{"compound": "SnS2", "system": "atomically thin sheet, +3% biaxial strain in its plane", "method": "PBE0@PBE", "E_vac − E_CBM [eV]": 4.64}
{"compound": "ordered Mg0.5Hg0.5Br2", "system": "atomically thin sheet", "method": "HSE03", "E_vac − E_CBM [eV]": 4.50}
{"compound": "MoSSe", "system": "atomically thin sheet", "method": "r2SCAN+rVV10", "remark": "doubtful", "E_vac − E_CBM [eV]": 4.41}
{"compound": "WS2", "system": "sheet", "method": "DFT (r2SCAN)", "E_vac − E_CBM [eV]": 4.02}